- Fe3Rh2 (space group I4/mmm, tetragonal): HSE06 E_f -0.5 eV/atom
- Pt2NiTe6 (space group R-3, rhombohedral): HSE12 N(E) within ~0.4 eV of EF 0.284 states/eV per atom
- Ta5Si (space group Cmmm, orthorhombic): rev-vdW-DF2 atomic volume 17 Å³ per atom
- L1₂-ordered AgPt3: BEEF-vdW (remark: doubtful) average electron speed at the Fermi level 3.656 10⁵ m/s
- Sc3InO4Cl2Br2 (space group Fmm2): HSE06+D3(BJ) E_f -2.7 eV/atom
- ordered Mg0.5Zn0.5Pt3 (space group Fm-3m, cubic): PBEsol lowest ω_opt(Γ) (< 0 if imaginary) 71.11 cm^-1, λ 0.487, conduction-electron mean free path at 300 K 5.876 nm
- In2CH2 (space group P-3m1, trigonal): PBEsol (remark: without LO-TO splitting) top zone-centre optical mode 1741 cm^-1
- Li2CsSb (space group R-3m, rhombohedral): RPA@r²SCAN E_f -0.7 eV/atom
- AlTaSi (space group Fdd2, orthorhombic): HSE12s+SOC atomic volume 15 Å³ per atom
- Ag2InAu (space group P4/mmm, tetragonal): LDA (remark: doubtful) average electron speed at the Fermi level 9.789 10⁵ m/s
- lithium niobate-type zinc metagermanate, uniaxial strain ∥ [11-20]: +1%: r2SCAN (remark: without LO-TO splitting) top zone-centre optical mode 746 cm^-1
- MnP-type nickel monosilicide (space group Pnma, orthorhombic): optB88-vdW (remark: doubtful) N(E) within ~0.2 eV of EF 0.259 states/eV per atom